amorphous form of InGaZnO4, In atom (bonded to 6 O at 2.07 to 2.35 Å), quenched sample no. 7, free of defects by HSE06 on r²SCAN geometries (remark: such values missed their lab check, which had only other elements; a learned potential made the glass) → ¹¹⁵In C_Q -285 MHz